First-principles data

cubic yttrium sesquioxide, hydrogen at an interstitial site neighboring an oxygen vacancy defect, charge -1 by r2SCAN (remark: such values missed their lab check, which had only other elements) → initial-state chemical shift of the yttrium 3d binding energy, referenced to the perfect lattice, for the atom with the higher value of 2 distinct kinds lying 4.1 Å from the centre of the defect -0.23 eV, Y 3d XPS binding energy shift from the pristine host (initial-state approximation, one atom 4.2 Å away from the defect center) -0.08 eV, Y 3d XPS binding energy shift from the pristine host (initial-state approximation, one atom 5.4 Å away from the defect center) -0.33 eV, Y 3d XPS binding energy shift from the pristine host (initial-state approximation, one atom 5.5 Å away from the defect center) -0.31 eV